Task: estimate the r2SCAN+rVV10 result for SiMe3(NHSiMe3) adsorbed on bare anatase TiO2(101) (coverage 0.52 per nm², intact).
Answer: shortest bond from adsorbate N to surface Ti 2.44 Å, largest change in Si-N bond length on adsorption 0.090 Å, largest change in N-H bond length on adsorption 0.017 Å and largest change in Si-C bond length on adsorption 0.014 Å

Q: What does ωB97M-V/SMD//B3LYP-D4 with no outer waters give for aqueous complex formation ([Pb(H₂O)₆]^2+ + H₂PO₄^- = [Pb(H₂PO₄)(H₂O)₄]^+ + 2 H₂O) (ligand, in any protonation state: phosphate) (remark: this method missed its lab check; the method's mean absolute error on like measurements is 8.1 log units)?
A: The log10 of the binding constant at 25 °C is 5.5 and the standard Gibbs energy of reaction at 25 °C is -31.3 kJ/mol.

Q: What does r2SCAN+rVV10//rev-vdW-DF2 give for the bond scission of adsorbed AlF₂ that gives AlF* and F* on ruthenium (0001) (remark: the same calculation in rev-vdW-DF2 missed its lab check)?
A: The activation barrier from the adsorbed reactant is 1.01 eV.

Q: What does HSE give for BaZn₂ (#15) (r2SCAN structure, axes c < b < a) (remark: in the main functional it relaxed into a higher symmetry)?
A: The mean Fermi velocity is 6.18 ×10⁵ m/s.

Task: estimate the r2SCAN ΔSCF on HSE06 geometries result for an O atom (bonded to 2 Si at 1.60 to 1.63 Å with an angle of 138°; 2.0 Å into the amorphous SiO2 from the interface) in a stack of o-HfO₂(100) on a-SiO₂ (remark: atoms' shifts narrowly missed their lab check; one small model of the interface; includes this model's interface dipole).
Answer: core-level O 1s binding-energy shift (relative to the mean line inside the orthorhombic HfO2) 1.09 eV

Task: estimate the RPBE result for F adatom on clean β-Mo₂N(001) (coverage 0.69 per nm²) (remark: the surface is metastable, as it has a lower form; a bond of the surface opens).
Answer: shortest bond from adsorbate F to surface Mo 1.94 Å

Q: What does r2SCAN + harmonic transition-state theory give for regular Si-O bond near the a-SiO₂/a-InGaZnO₄ interface (0.1 Å into the amorphous InGaZnO4 from interface 2, total charge 0, reaction: Si-O + H2O → Si-OH + H-O) (remark: one path at one site in one model; only H's modes are counted, with one too many at the saddle; no tunnelling; not checked against measurements)?
A: The kinetic isotope effect on the forward rate, hydrogen over deuterium (at 125 °C) is 1.9 and the kinetic isotope effect on the forward rate, hydrogen over deuterium (at 400 °C) is 1.5.

Task: estimate the ωB97M-V//ωB97X-D3(BJ) result for the gas-phase electron–BHF collision process yielding the BF⁺ fragment ion, a neutral H atom and 2 free electrons (remark: not checked against measurements).
Answer: thermochemical threshold energy at 0 K 13.03 eV

Task: estimate the r2SCAN on r2SCAN+rVV10 geometries result for an O atom (bonded to 2 H, and to Ti of the surface) of intact adsorbed H2O on bare, unpassivated (001) surface of the C54 polymorph of TiSi₂ (coverage 0.64 per nm²) (remark: the thin slab distorts; the surface is metastable, as it has a lower form).
Answer: Bader charge of O (ground state) -1.30 e, Bader charge of O (with the core hole, counting its charge) -1.35 e and adsorbate's gain of Bader electrons with the core hole (which overstates the charge transfer) 0.67

Task: estimate the r2SCAN+rVV10 result for the reaction Si-O + NH3 → Si-NH2 + H-O of one molecule with one Si-O bond in a-SiOCN (11 at.% H, Si₄₀O₄₀N₁₈C₁₀H₁₄ supercell) (at one 1.64 Å bond picked as typical, with the attacked Si bonded to 4 O, and the leaving O to 2 Si at an angle of 114° to the bond) (remark: not checked against measurements; the glass is a bond-switching model).
Answer: energy of the molecule beside the bond before it reacts (relative to the free gas and the empty glass) -0.37 eV

Q: What does HSE06 (relaxed in HSE06) give for interstitial Cl in amorphous In-Ga-Zn oxide (In:Ga:Zn = 3:2:1) (at a site where it rests at charge -1 as a chloride ion, with Cl bonded to In at 2.56 Å, Zn at 2.64 Å, In at 2.94 Å, Fermi level at the conduction band minimum, against ½Cl2) (remark: a learned potential made the glass; not checked against measurements; one site in one model)?
A: The formation energy (charge -1) is -0.65 eV.

Task: estimate the dielectric-dependent range-separated hybrid r2SCAN result for free-standing ML h-BN containing the In_B–H adatom complex (remark: such values missed their lab check).
Answer: transition level above valence band (+1/0) 0.90 eV, transition level relative to the vacuum level (+1/0) -6.95 eV, transition level above valence band (0/-1) 4.25 eV and transition level relative to the vacuum level (0/-1) -3.59 eV

Q: What does RPBE on r2SCAN geometries give for Ni on Al's site at the antiphase boundary on (110) in NiAl (Pm-3m) (with a shift of 1/2[1-11], after sliding sideways from the ideal structure) (remark: not checked against measurements; the reference site may not be converged)?
A: The segregation energy (on the site nearest the fault plane, negative if bound) is -0.176 eV.

Task: estimate the ωB97M-V/SMD//B3LYP-D4 with no outer waters and a literature proton hydration energy result for the aqueous half-reaction [MoOF4(H2O)]⁻ + e⁻ ⇌ [MoF4(OH)2]²⁻ (remark: this method missed its lab check; the method's mean absolute error on like measurements is 0.49 V).
Answer: standard reduction potential vs SHE -0.68 V

Task: estimate the GGA-PBEsol result for substitutional Fe in Ir (#225).
Answer: local magnetic moment of the Fe defect atom along the cell's 2.38 μB

Task: estimate the r²SCAN result for an In atom (bonded to 5 O; to 6 O without the defect; 3.50 Å from the defect) at interstitial H (charge -1; as H on metal; nearest metals In at 1.8 Å, In at 2.0 Å, Ga at 2.4 Å, In at 2.9 Å and In at 3.5 Å) in In-Ga-O in the amorphous phase (In:Ga at. ratio 3:1) (remark: not checked against measurements; a learned potential made the glass; usually not the lowest form at this charge; includes a lasting rearrangement of the glass; without the cell's charged background, about 0.2 eV higher per unit of positive charge; with the core hole its sign may differ).
Answer: initial-state In 1s binding-energy shift (relative to its element's mean in the defect-free film) -0.36 eV and initial-state In 1s binding-energy shift (relative to the same atom without the defect) -0.05 eV